DFT results

At the r2SCAN level, polar orthorhombic (Pca21) Hf0.5Zr0.5O2 with Sn on 6.25% of the cation sites (stress-free, one quasi-random Hf15Zr15Sn2O64 cell, single domain, axis 1 the long one and 3 along the polarization as counted from fluorite) (remark: not checked against measurements) shows a C11 of 313 GPa, a C22 of 391 GPa, a C33 of 381 GPa, a C23 of 120 GPa, a C13 of 78 GPa and a C12 of 118 GPa.

At the rev-vdW-DF2 level, CH₃N(C)CH₃* + O* → CH₃N(C)CH₂* + OH* on Ru(0001) shows a C-H bond length in the transition state (breaking bond) of 1.60 Å, a H-O bond length in the transition state (forming bond) of 1.09 Å, a magnitude of the imaginary frequency at the transition state in the rigid-slab approximation of 693 cm⁻¹, a net atomic Bader charges summed over the adsorbate in the transition state of -0.89 e and a ΔE_ZPE‡ for the forward reaction of -0.15 eV.